First-principles data

r2SCAN run on Ca1 Ge2 Pd4 [P42/mnm], point defect Li_Pd, sublattice concentration 1/16 finished: density of states within about 0.4 eV of the Fermi level = 0.434 states/eV per atom
HSE06 run on ordered TiMoS2.5Te1.5 [P3m1] finished: density of states within about 0.4 eV of the Fermi level = 0.197 states/eV per atom
HSE06 run on C2 N2 Nb1 Ti3 [Pm], point defect Ta_Nb (next to 4 C and 2 N), sublattice concentration 1/4 finished: density of states within about 0.4 eV of the Fermi level = 0.281 states/eV per atom
r2SCAN+rVV10 run on beta-Ti3Au [Pm-3n] finished: density of states within about 0.4 eV of the Fermi level = 0.985 states/eV per atom